Formula	Space group	System	Functional	Remark	Surface energy [J/m2]
Sc3Hf2N4	#12	(001)-oriented surface, 20.2 Å thick film	r2SCAN	-	2.13
HgZnS2	Pna21	(010) surface, 11.9 Å film	LDA	doubtful: it includes the strain energy of another functional's geometry	0.50
Sc2Zr2O7	#12	(110)-oriented surface, 5.3 Å thick film	HSE06	-	0.99
Ti2VGe6	C222	(001) surface, 20.0 Å film	PBEsol	-	1.71
Sc2In3	#83	(100)-oriented surface, 17.7 Å thick film	HSE06	doubtful: it includes the strain energy of another functional's geometry	1.05
orthorhombic lanthanum tantalate	-	(110)-oriented surface, 3.8 Å thick film	r2SCAN	-	0.83
MgIrZn2	I4/mmm	(100) surface, 7.6 Å film	HISS+SOC	doubtful: it includes the strain energy of another functional's geometry	1.60
NaBaHgBi	#216	(110)-oriented surface, 5.7 Å thick film	HSE06	-	0.33
Mg3Pt2PdGa3	#189	(10-10)-oriented surface, 12.0 Å thick film	r2SCAN	-	1.30
TiMoC	#160	(11-20)-oriented surface, 4.5 Å thick film	PET-OMat-S (machine-learned potential)	-	3.01
InGaAlP3	#9	(010)-oriented surface, 5.9 Å thick film	PBEsol	-	0.93
Ag2ClBr	#42	(100)-oriented surface, 11.2 Å thick film	r2SCAN	-	0.10